{"compound": "lone W adatom at a square-microfaceted A step on Pd(111)", "method": "transition-state theory on r2SCAN+rVV10 with PBEsol's prefactor", "remark": "this method missed its lab check on barriers; the adatom is metastable, as it's lower once it enters or rearranges the surface; the slab's magnetism may be an artefact", "step-edge diffusion hop rate per path along the lower side of the step at 25 °C [s⁻¹]": 3.2e-05, "step-edge diffusion hop rate per path along the lower side of the step at 100 °C [s⁻¹]": 0.084, "step-edge diffusion hop rate per path along the lower side of the step at 250 °C [s⁻¹]": 670, "step-edge diffusion hop rate per path along the lower side of the step at 400 °C [s⁻¹]": 98000}